{"compound": "MoVS₄", "system": "atomically thin sheet", "method": "r2SCAN+SOC", "DOS within ~0.4 eV of E_F [states/eV per atom]": 0.488}
{"compound": "ordered CdSn₀.₅Si₀.₅As₂", "space_group": "I-42m", "system": "point defect Si_As⁰, 32-atom simulation cell", "method": "r2SCAN+D3(BJ)-ATM", "DOS within ~0.4 eV of E_F [states/eV per atom]": 0.198}
{"compound": "ZrFe6P4", "space_group": "P-6m2", "system": "neutral P-on-Fe antisite (11-fold site), 33-atom cell", "method": "DFT-PBEsol", "DOS within ~0.4 eV of E_F [states/eV per atom]": 0.597}
{"compound": "SnGe₁₄C", "space_group": "P3m1", "method": "DFT (r2SCAN)", "DOS within ~0.4 eV of E_F [states/eV per atom]": 0.072}
{"compound": "inverse Heusler Fe₂CoSi", "space_group": "F-43m", "system": "point defect V_Si⁰, 32-atom simulation cell", "method": "r2SCAN+rVV10", "DOS within ~0.4 eV of E_F [states/eV per atom]": 0.547, "spin polarisation of the electronic states near the Fermi level [%]": -17.60, "total spin magnetic moment of the cell [Bohr magnetons]": 45.4, "maximum atom-resolved spin moment [Bohr magnetons]": 2.861}
{"compound": "SrMg₂Zn₉", "space_group": "C2/m", "system": "point defect V_Zn⁰ (site 2 of 3), 36-atom simulation cell", "method": "DFT (r2SCAN)", "DOS within ~0.4 eV of E_F [states/eV per atom]": 0.284}
{"compound": "Y5Ir2Ga", "space_group": "Fmmm", "system": "Ta substituting for Y (3-fold site), 1 in 20", "method": "SOGGA", "DOS within ~0.4 eV of E_F [states/eV per atom]": 0.946}
{"compound": "Sr₂PdNi₃Sn₄", "space_group": "P-4m2", "system": "point defect V_Sr⁰, 30-atom simulation cell", "method": "DFT (LDA)", "DOS within ~0.4 eV of E_F [states/eV per atom]": 0.639}
{"compound": "dinickel germanide", "space_group": "P6₃/mmc", "system": "point defect Be_Ni (14-fold site), 1 out of 24", "method": "DFT (LDA)", "DOS within ~0.4 eV of E_F [states/eV per atom]": 0.538}
{"compound": "C49 titanium disilicide", "system": "point defect V_Ti⁰, 30-atom simulation cell", "method": "AM05", "DOS within ~0.4 eV of E_F [states/eV per atom]": 0.287}
{"compound": "TiIrSi", "space_group": "P31m", "system": "point defect Ti_Ir⁰, 27-atom simulation cell", "method": "rev-vdW-DF2", "remark": "doubtful: the average over energy may be far from the value at the Fermi level itself, and can even change the other way", "DOS within ~0.4 eV of E_F [states/eV per atom]": 0.626}
{"compound": "ordered Sn₀.₁₂₅Ge₀.₇₅Si₀.₁₂₅", "space_group": "Cm", "method": "HSE12", "DOS within ~0.4 eV of E_F [states/eV per atom]": 0.013}